Calculated properties

bare Ru(0001), surface Ru atom (bonded to 9 Ru, and to C of the adsorbate; 0.2 Å above the adsorbate-free surface's top heavy atom) beside intact adsorbed 1,3-dimethylimidazol-2-ylidene, coverage 0.99 per nm² / r2SCAN+rVV10 / length of the shortest ruthenium–ruthenium bond 2.69 angstrom / maximum Ru–Ru bond length 2.76 angstrom / surface–adsorbate Ru–C bond length 2.12 angstrom